DFT results

Compound, Symmetry, System, Functional, Remark, Isotropic on-site force constant of W [eV/Å²]
boron nitride, F-43m, "W incorporated on the B sublattice, charge state +1, 2 unpaired electrons", PBEsol, "from a small supercell, whose images affect the defect strongly", 40.5